orthorhombic TiCoLa2S5 (No. 62) was studied in r2SCAN+rVV10, where its cell volume per atom equals 20.1 Å^3/atom.